Computed values

* cubic AgAl$_5$S$_8$ (silver aluminum sulfide) (space group F$\bar{4}$3m, cubic): r²SCAN+rVV10 volume 18 Å³ per atom
* xenotime YPO4 (space group I41/amd): r2SCAN self-trapping energy E$_{ST}$ of a hole 0.53 eV, energy of the self-trapped hole level above the valence band maximum 1.71 eV